Ag2La4HgSn in Pmmm; LDA; density of electronic states g(E) within roughly 0.4 eV on either side of the Fermi level: 0.893 states/eV per atom; maximum phonon frequency at Γ (simulation cell): 145.8 1/cm
L10 VRh, Ge atom occupying a Rh lattice site (Ge_Rh), 1 of 16 replaced; HSEsol; density of electronic states g(E) within roughly 0.4 eV on either side of the Fermi level: 0.662 states/eV per atom
Ta2AlC MAX phase, Li atom occupying a Ta lattice site (LiTa), 1 of 16 replaced; LDA; density of electronic states g(E) within roughly 0.4 eV on either side of the Fermi level: 0.308 states/eV per atom
V5Se3S in Cm; HISS; density of electronic states g(E) within roughly 0.4 eV on either side of the Fermi level: 0.410 states/eV per atom
La2AuZnSi2 in P-6m2; SOGGA; density of electronic states g(E) within roughly 0.4 eV on either side of the Fermi level: 0.684 states/eV per atom
NiBiSe in P2_13, neutral Se-on-Bi antisite defect (SeBi), 24-atom supercell; HSE06; density of electronic states g(E) within roughly 0.4 eV on either side of the Fermi level: 0.416 states/eV per atom
YbPd2Si2 in I4/mmm, neutral Si vacancy, 25-atom cell; GGA-PBEsol; density of electronic states g(E) within roughly 0.4 eV on either side of the Fermi level: 0.510 states/eV per atom
Nb3V2C2N3 in P3m1, neutral vacant vanadium site (Va_V) (next to 3 C and 3 N), 40-atom supercell; HSE06; density of electronic states g(E) within roughly 0.4 eV on either side of the Fermi level: 0.309 states/eV per atom